{"compound": "orthorhombic K3InP2", "space_group": "Ibam, #72", "method": "HSE", "ΔEf [eV per atom]": -0.45}
{"compound": "A15 Ta3Sn", "method": "r²SCAN", "ΔEf [eV per atom]": -0.08}